DFT results

bare Mo(110), surface Mo atom (bonded to 10 Mo, and to C of the adsorbate; level with the adsorbate-free surface's top heavy atom; one of 4 alike) beside intact adsorbed Ru(EtCp)2, coverage 0.89 per nm²
functional: r2SCAN+rVV10
remark: partly dissociated, with a bond stretched by over 18%
shortest bond length Mo-Mo: 2.68 Å
longest bond length Mo-Mo: 3.15 Å
bond length Mo-C (to the adsorbate): 2.38 Å